Computed values

According to ωB97M-V//ωB97X-D3(BJ), the product complex in the RuCl(CO)3 + SiCl4 abstraction channel of the gas-phase RuCl2(CO)3 + SiCl3 reaction (doublet) (remark: not checked against measurements) has a relative enthalpy at 298 K (vs. separated reactants) of -206.5 kJ mol⁻¹.
At the r2SCAN-D4//ωB97X-D3(BJ) level, the product complex of the gas-phase protolysis Ru(acac)3 + HCl → Ru(acac)2Cl + Hacac (doublet; Hacac: acetylacetone (enol), acac: acetylacetonate) (remark: not checked against measurements) shows a relative enthalpy at 298 K (vs. separated reactants) of -38.7 kJ mol⁻¹.
According to PBE0-D3(BJ)//ωB97X-D3(BJ), the reactant complex of the gas-phase protolysis AlH(CH3)2 + CH3SH → Al(CH3S)(CH3)2 + H2 (singlet) (remark: not checked against measurements) has a relative enthalpy at 298 K (vs. separated reactants) of -66.8 kJ mol⁻¹.
According to ωB97M-V//ωB97X-D3(BJ), the reactant complex (RC) for the ligand-exchange reaction IrHF5 + BH3 → IrH2F4 + BH2F in the gas phase (quartet) (remark: not checked against measurements; strong spin-orbit coupling is left out) has a relative enthalpy at 298 K (vs. separated reactants) of -127.4 kJ mol⁻¹.